1. wurtzite aluminum nitride [P63mc, no. 186], yttrium-for-aluminum substitution adjacent to a vacant nitrogen site, charge +3, atom: Y with 4 N at 2.14 to 2.83 Å, part of the defect: r2SCAN ΔSCF (remark: such values missed their lab check, which had only other elements) Y 3d core-level binding energy shift relative to substitutional Y on the Al site in charge state 0 2.71 eV, initial-state term of ΔEB(Y 3d) (reference: Y on the Al site, defect charge 0) 2.90 eV, core-hole screening contribution to the Y 3d binding-energy shift with respect to substitutional Y_Al with charge 0 -0.19 eV